| Compound | Symmetry | Theory | Remark | Result |
|---|---|---|---|---|
| CdSiPAs | I212121, orthorhombic | PBEsol | - | shear modulus (Hill average) 35.83 GPa; Young's modulus (Hill average) 92.65 GPa; Poisson's ratio (Hill average) 0.293; longitudinal speed of sound in a polycrystal 5.165 km/s; transverse speed of sound in a polycrystal 2.795 km/s |
| CaYZn | I4mm, tetragonal | SevenNet-l3i5 (machine-learned potential) | - | shear modulus (Hill average) 15.52 GPa; Young's modulus (Hill average) 39.77 GPa; elastic constant C11 54.94 GPa; elastic constant C12 23.63 GPa; elastic constant C13 20.41 GPa; elastic constant C33 38.82 GPa |
| ordered Sn0.5Si0.5O2 | Cmmm, orthorhombic | r2SCAN | - | shear modulus (Hill average) 141.4 GPa; Young's modulus (Hill average) 359.2 GPa; Poisson's ratio (Hill average) 0.270; longitudinal speed of sound in a polycrystal 8.720 km/s; transverse speed of sound in a polycrystal 4.895 km/s |
| V5Pt3 | P-4m2, tetragonal | PET-MAD-S 1.6 (machine-learned potential) | - | shear modulus (Hill average) 69.14 GPa; Young's modulus (Hill average) 188.0 GPa; elastic constant C11 387.9 GPa; elastic constant C12 126.1 GPa; elastic constant C13 149.6 GPa; elastic constant C33 381.3 GPa |
| strontium plumbate (SrPbO3) | R-3, rhombohedral | PBEsol | - | shear modulus (Hill average) 36.70 GPa; Young's modulus (Hill average) 98.30 GPa; elastic constant C11 175.2 GPa; elastic constant C12 102.1 GPa; elastic constant C13 65.31 GPa |
| LuAlWO6 | P312 | PET-MAD-S 1.6 (machine-learned potential) | - | shear modulus (Hill average) 86.79 GPa; Young's modulus (Hill average) 222.3 GPa; elastic constant C11 333.1 GPa; elastic constant C12 133.0 GPa; elastic constant C13 107.0 GPa; elastic constant C33 210.6 GPa |
| Ag2SI4 | I4/m, tetragonal | MACE-MPA-0 (machine-learned potential) | doubtful: it relaxed to a cell whose proportions differ from the given one's by over 8% | shear modulus (Hill average) 4.70 GPa; Young's modulus (Hill average) 11.39 GPa; elastic constant C11 11.95 GPa; elastic constant C12 -0.62 GPa; elastic constant C13 6.31 GPa; elastic constant C33 19.66 GPa |
| BaLi2Te2 | I4/mmm | PET-OMat-S+D3(BJ) (machine-learned potential) | - | shear modulus (Hill average) 17.99 GPa; Young's modulus (Hill average) 45.70 GPa; elastic constant C11 66.54 GPa; elastic constant C12 11.51 GPa; elastic constant C13 21.27 GPa; elastic constant C33 57.01 GPa |